GGA-PBEsol run on BaAgCuSb2, (100)-cut slab, about 7 Å thick (on the ordered crystal's own axes), with Li for the outermost Cu finished: WF = 3.83 eV